At the r2SCAN with HSE06 band edges level, a Be(B) center in Na₂KBO₃ in Pmmn, #59 (remark: further charges may be stable) shows an E_ZPL (electron capture, initial charge 0) of 2.30 eV, a lattice reorganization energy λ (e⁻ capture, initial q = 0) of 1.29 eV, a ⟨ħω⟩ (e⁻ capture, initial q = 0) of 71 meV, a lower limit on the Huang–Rhys factor for electron capture by a center of charge 0 of 18.1, a classical energy barrier to non-radiative electron capture by the defect in charge state 0 of 0.20 eV and an E_em (radiative e⁻ capture, initial charge 0) of 1.01 eV.
According to r2SCAN+rVV10 with HSE06 band edges, a F(Se) center in SnAg₂Se₃ in Imm2, #44 (site 4d at 0 0.17 0.25, in the growth that favours it most) has a formation energy ΔE_f with the Fermi level at the center of the bandgap of 1.13 eV.